DFT results

Formula & Symmetry & Functional & Atomic volume [Å^3/atom] \\
\hline
ZrTiO4 & P21212 & HSE06 & 11.2 \\